Computed values

orthorhombic Au₂Mg₃Sc (space group Pmc2₁, #26), (010) facet | r²SCAN | workfunction 3.64 eV
Heusler NbNi₂Sn, (111) facet, nonmagnetic calculation | LDA | surface energy γ 1.64 J/m^2
Y15FeO16(O2)8 (space group Cm) | r²SCAN | enthalpy of formation -3.09 eV atom⁻¹
rhombohedral BiNaS₂ (space group R3̄m, #166), (101̄7) facet | r²SCAN | surface energy γ 0.38 J/m^2
monoclinic ErO₁₈Si₂Ti₄Y₃ (space group P2₁, #4) | r²SCAN | density ρ 4.87 g/cm³ | energy above the convex hull of competing phases -16 meV/atom
trigonal GaNO₃Zn₃ (space group P3m1, #156) | r²SCAN | shear modulus G 57 GPa | elastic modulus 152 GPa
trigonal Bi₄CdTe₇ (space group P3̄m1, #164) | r2SCAN+D4 | shear modulus G 16 GPa | elastic modulus 40 GPa
HfSeS (space group P3m1), (11-20) surface | r2SCAN+rVV10 | surface energy γ 1.00 J/m^2